Calculated properties

clean m-HfO<sub>2</sub>(-111), surface O atom (bonded to 3 Hf, and to Zr of the adsorbate; 0.9 Å below the adsorbate-free surface's top heavy atom) beside the adsorbed product of the step ZrCl4 → ZrCl3* + Cl*, coverage 0.76 × 10¹⁴ cm⁻² by r²SCAN+rVV10 (remark: the product may have lower forms) => smallest bond length d(O–Hf) 2.17 Å, maximum O–Hf bond length 2.24 Å, O–Zr bond length to the adsorbate 2.22 Å